Computed values

Crystal, Space group, Case, Method, Remark, Result, measured
Ba₂CPNBr₂, Cm, -, DFT-PBEsol, -, computed band gap 2.75 eV, -
Mg₄Pt₂InAl, P6̄m2, -, SG4, -, electronic density of states near the Fermi level (within about 0.2 eV) 0.335 states/eV per atom, -
SrPo(001) surface, Fm3̄m, 16.9 Å film, hybrid DFT (HSE06), -, computed E_g^dir 2.376 eV, -
SrRhGa(100) surface, P4/nmm, 4.4 Å film, hybrid DFT (HSE06), -, computed band gap 0.00 eV, -
Ba₂AgZn₃Sn₄, P4̄m2, "neutral Sn-site vacancy (VSn) (site 2 of 3), 30-atom cell, from the pure elements", DFT (r2SCAN), -, ΔE_f 0.66 eV, -
BaNi₂As₂O₈, R3̄, "substitutional Ge on the As site (GeAs), 1 in 8", GW (G0W0@r2SCAN), -, computed widest DOS gap near the Fermi level E_F 3.105 eV; computed energy gap between occupied and unoccupied states 1.121 eV, -
ordered CoGa₀.₈Al₀.₂(110) surface, P4/mmm, 8.0 Å film, hybrid DFT (HSE06), doubtful: it includes the strain energy of another functional's geometry, E_surf 1.91 J/m^2, -
Al4P2AsSb, P3m1, "(11-20) surface, 10.0 Å film", hybrid DFT (HSE06), -, mean nearest-neighbor separation 2.401 Å; distance between the top and bottom atomic planes of the slab 9.229 Å; shortest nearest-neighbor distance 2.287 Å, -
Mo2CrRuN4, P3m1, -, SevenNet-0 (machine-learned potential), doubtful: the cell is unstable against strain in DFT, elastic stiffness coefficient c44 51.10 GPa; Poisson's ratio from the Hill-averaged bulk and shear moduli 0.383; polycrystalline longitudinal sound velocity 7.286 km s⁻¹; polycrystalline transverse sound velocity 3.170 km s⁻¹; Debye temperature from elastic constants 500.6 K, -
Rb₂MgFeH₆(112̄0) surface, P3̄m1, 11.9 Å film, DFT (LDA), -, ionization energy 2.71 eV, -
RuPt₄Pd, P4/mmm, "neutral Pd-on-Ru antisite defect (PdRu), 54-atom cell", HSE12, -, electronic density of states near the Fermi level (within about 0.4 eV) 0.826 states/eV per atom, -
Ta5NbMo6, Immm, "(001) surface, 6.8 Å film", DFT (r2SCAN), -, mean nearest-neighbor separation 2.749 Å; distance between the top and bottom atomic planes of the slab 4.494 Å; shortest nearest-neighbor distance 2.733 Å, -
MgZrCo₂(110) surface, Fm3̄m, 6.5 Å film, r2SCAN+rVV10, -, E_surf 2.32 J/m^2, -
PdAuIn₂, P4/mmm, "substitutional Mn on the Pd site (MnPd), 1 in 8", DFT (r2SCAN), -, cell parameter a 3.417 Å; lattice constant c 6.456 Å; average distance from the dopant site to its 8 nearest neighbors 2.917 Å; change in cell volume per atom 0.821 %, -
RhPdGa, I4mm, -, DFT (r2SCAN), -, cell parameter a 2.911 Å; lattice constant c 10.00 Å; density 10.94 g/cc; mean nearest-neighbor separation 2.549 Å; shortest nearest-neighbor distance 2.522 Å, -
Fe(111) surface, Fm3̄m, 7.9 Å film, hybrid DFT (HSE06), -, computed band gap 0.00 eV, "bulk Fe (phase not stated): band gap = 0 eV (a metal, no gap)"